DFT results

wurtzite GaN with Y on 8.33% of the cation sites ((0001) film at +1% biaxial strain, one quasi-random Ga44Y4N48 cell) was studied in r2SCAN+rVV10 (remark: not checked against measurements), where its piezoelectric coupling coefficient k_t^2 equals 4.7 %.

Within r2SCAN+rVV10, wurtzite Al0.75Sc0.25N doped with 16.7% La on the cation sites ((0001) film, in-plane biaxial strain +1%, a single quasi-random Al28Sc12La8N48 configuration) (remark: this method missed its lab check) is found to have a piezoelectric coupling coefficient k_t^2 of 14.7 %.

Within r2SCAN meta-GGA, wurtzite GaN doped with 16.7% Sb on the cation sites (fully relaxed, single Ga40Sb8N48 SQS) (remark: not checked against measurements; the gap is narrow, which makes responses unsure) is found to have a piezoelectric coupling coefficient k_t^2 of 0.0 %.

Within r2SCAN meta-GGA, Ca and Hf co-doped wurtzite GaN (16.7% and 16.7% of cation sites, respectively) (fully relaxed, single Ga32Ca8Hf8N48 SQS) (remark: not checked against measurements) is found to have a piezoelectric coupling coefficient k_t^2 of 5.9 %.

wurtzite AlN with Mg on 25% of the cation sites and Ta on 12.5% of the cation sites (stress-free, one quasi-random Al30Mg12Ta6N48 cell) was studied in DFT (PBEsol) (remark: the same calculation in r2SCAN+rVV10 missed its lab check), where its piezoelectric coupling coefficient k_t^2 equals 17.1 %.

Ga and Gd co-doped wurtzite AlN (12.5% and 12.5% of cation sites, respectively) (fully relaxed, single Al36Ga6Gd6N48 SQS) was studied in r2SCAN+rVV10 (remark: this method missed its lab check), where its piezoelectric coupling coefficient k_t^2 equals 7.0 %.

Within DFT-LDA, wurtzite ZnO with Ga on 8.33% of the cation sites and compensating vacancies on 4.17% of the cation sites (stress-free, one quasi-random Zn42Ga4O48 cell) (remark: not checked against measurements) is found to have a piezoelectric coupling coefficient k_t^2 of 8.1 %.

wurtzite Al0.67Sc0.33N doped with 8.33% B on the cation sites (fully relaxed, single Al28Sc16B4N48 SQS) was studied in HSE06 hybrid DFT (remark: the same calculation in r2SCAN+rVV10 missed its lab check), where its piezoelectric coupling coefficient k_t^2 equals 14.6 %.

wurtzite Al0.75Sc0.25N doped with 8.33% Lu on the cation sites (fully relaxed, single Al32Sc12Lu4N48 SQS) was studied in r2SCAN meta-GGA (remark: the same calculation in r2SCAN+rVV10 missed its lab check), where its piezoelectric coupling coefficient k_t^2 equals 17.4 %.

Within DFT (PBEsol), wurtzite GaN doped with 16.7% In on the cation sites (fully relaxed, single Ga40In8N48 SQS) (remark: not checked against measurements) is found to have a piezoelectric coupling coefficient k_t^2 of 1.9 %.

Within DFT-LDA, wurtzite GaN with In on 33.3% of the cation sites ((0001) film at -2% biaxial strain, one quasi-random Ga32In16N48 cell) (remark: not checked against measurements) is found to have a piezoelectric coupling coefficient k_t^2 of 1.4 %.

wurtzite GaN doped with 16.7% In on the cation sites ((0001) film, in-plane biaxial strain -3%, a single quasi-random Ga40In8N48 configuration) was studied in DFT-LDA (remark: not checked against measurements), where its piezoelectric coupling coefficient k_t^2 equals 0.8 %.

wurtzite Al0.75Sc0.25N doped with 16.7% Ga on the cation sites ((0001) film, in-plane biaxial strain 0%, a single quasi-random Al28Sc12Ga8N48 configuration) was studied in DFT (PBEsol) (remark: the same calculation in r2SCAN+rVV10 missed its lab check), where its piezoelectric coupling coefficient k_t^2 equals 13.9 %.

wurtzite AlN with Zn on 16.7% of the cation sites and Si on 16.7% of the cation sites ((0001) film at +3% biaxial strain, one quasi-random Al32Zn8Si8N48 cell) was studied in r2SCAN meta-GGA (remark: the same calculation in r2SCAN+rVV10 missed its lab check), where its piezoelectric coupling coefficient k_t^2 equals 9.3 %.

wurtzite GaN with Sc on 25% of the cation sites (stress-free, one quasi-random Ga36Sc12N48 cell) was studied in r2SCAN meta-GGA (remark: not checked against measurements), where its piezoelectric coupling coefficient k_t^2 equals 6.4 %.

Zn and W co-doped wurtzite AlN (25% and 8.33% of cation sites, respectively) (fully relaxed, single Al32Zn12W4N48 SQS) was studied in r2SCAN meta-GGA (remark: the same calculation in r2SCAN+rVV10 missed its lab check; the gap is narrow, which makes responses unsure), where its piezoelectric coupling coefficient k_t^2 equals 4.7 %.